Simulation summary

Ni₂CuAgInSn (Amm2, no. 38) | SG4 (remark: doubtful: it includes the strain energy of another functional's geometry) | mixing energy relative to Ni₂CuAgIn₂ and Ni₂CuAgSn₂ in the Amm2 structure -20.02 meV atom⁻¹